First-principles data

formula, symmetry, functional, result
Al₃AsP₂, I4̄m2, GFN1-xTB (tight binding), lowest ω_opt(Γ) (< 0 if imaginary) 82.00 1/cm
ReS₈TiV₂, Pmm2, optB86b-vdW, magnetic moment 0.10 Bohr magnetons per atom